HSE06 hybrid DFT predicts that C replacing N (C_{N}) (site 4 of 4) in Mg2SnSiN4 (P21) (1 in 16) has a substitution energy of 3.7 eV.
HSE06 hybrid DFT predicts that a neutral Ti-site vacancy (V_{Ti}) (next to 1 Al, 8 Ru and 5 Ti) in Ti2Ru3Ni2Al3 (P4mm) (40-atom cell) has a density of states within about 0.4 eV of the Fermi level of 0.291 states/eV per atom.
DD-RSH-CAM predicts that Fr2AgSbCl6 (Fm-3m) has a calculated widest gap near the Fermi level of 3.350 eV and a calculated gap between filled and empty levels of 3.350 eV.
mTASK gives a sheet of Cu2CrS4 (P-42m) (3 layers) an ionization potential of 5.5 eV.
r2SCAN meta-GGA gives a neutral In-site vacancy (V_{In}) (site 2 of 4) in In3Se2S2 (R3m) (28-atom cell, from the pure elements) a formation energy of 0.2 eV.
DFT (PBEsol) gives the (100) surface of Cr3Al4 (I4/mmm) (7.5 Å film) (remark: doubtful) a net magnetic moment of 0.5 μB per atom.
r2SCAN+rVV10 predicts that Pb replacing Sb (Pb_{Sb}) in Pd6Ge2Sb (P31m) (1 in 6) has a density of states within about 0.4 eV of the Fermi level of 0.204 states/eV per atom.
r2SCAN meta-GGA gives Cd2HgSeTe2 (Cm) a volume of 33 Å³ per atom.
HSE06 hybrid DFT predicts that a neutral C interstitial in RhZn15 (P312) (48-atom cell, Rh-rich) (remark: doubtful: it includes the strain energy of another functional's geometry) has a formation energy of 3.6 eV.
r2SCAN+D3(BJ) predicts that TaNbSn3S7Se3 (Cm) has a mean distance from Nb to its 6 nearest neighbours of 2.535 Å and a mean distance from Ta to its 6 nearest neighbours of 2.500 Å.
r2SCAN meta-GGA predicts that Sn substituting for Nb in monoclinic AlNbO4 (C2/m) (25% Sn) has a lattice constant a of 12.14 Å, a lattice constant b of 3.793 Å, a lattice constant c of 6.520 Å, a mean distance from the doped site to its 6 nearest neighbours of 2.054 Å and a change in volume per atom of 1.521 %.
r2SCAN+D3(BJ) predicts that Bi replacing Sb (Bi_{Sb}) in CdSb2Se4 (C2/m) (1 in 12) (remark: doubtful) has a lattice constant c of 7.443 Å.